Computed values

- NbMoSe4 [P-6m2]: HSE06 hybrid DFT calculated bandgap 0.17 eV
- La-Y-Co compound LaYCo2 [No. 26]: r2SCAN meta-GGA net magnetic moment μ 0.00 μB/atom
- TiMo2NiP4 (titanium molybdenum nickel phosphide) [No. 164]: r2SCAN meta-GGA distance between the nearest nickel and phosphorus atoms 2.29 Å, distance between the nearest molybdenum and phosphorus atoms 2.44 Å, distance between the nearest titanium and phosphorus atoms 2.50 Å
- CeNF [No. 129]: r2SCAN meta-GGA density of states effective mass for electrons 39 m0, effective density of states at the conduction band edge at 300 K 6.2e+21 per cm³, E_CB2 − E_CB1 0.00 eV, effective mass of holes 1.7 m0, effective hole mass for density of states calculations 6.0 m0, 300 K effective density of valence-band states NV 3.7e+20 per cm³
- Sr-Pd-In-Bi compound Sr2Pd4InBi3 [No. 115]: r²SCAN+rVV10 reflectance at 450 nm 28 %, reflectance at 550 nm 52 %, reflectance at 633 nm 63 %, reflectance at 650 nm 65 %
- Hf-Co-Au compound Hf3Co2Au [No. 123]: r2SCAN meta-GGA Drude plasma energy ħΩ_p 3.56 eV, √⟨v_F²⟩ 3.63 ×10⁵ m/s, figure of merit ρ0λ 15.5 ×10⁻¹⁶ Ω m², smallest intraband plasma frequency 1.27 eV, maximum plasma frequency 4.27 eV, resistivity–mean free path product along the best axis 11.0 ×10⁻¹⁶ Ω m²
- sodium chromate [No. 63]: HSE06 hybrid DFT calculated bandgap 4.28 eV
- CsCl-type ScAu: r2SCAN meta-GGA distance between the nearest scandium and gold atoms 2.93 Å
- α-K3NiO2: r2SCAN meta-GGA spontaneous magnetization 0.094 T
- Fr2K(CO3)2 [No. 12]: HSE06 hybrid DFT calculated bandgap 0.07 eV
- K4MgNp3O12 (potassium magnesium neptunium oxide) [No. 229]: r2SCAN meta-GGA formation enthalpy -2.83 eV/atom
- BaZrAs2 (barium zirconium arsenide) [No. 166]: r²SCAN+rVV10 avg. Bader vol. (Ba) 26.8 Å^3, avg. Bader vol. (Zr) 15.1 Å^3, avg. Bader vol. (As) 32.4 Å^3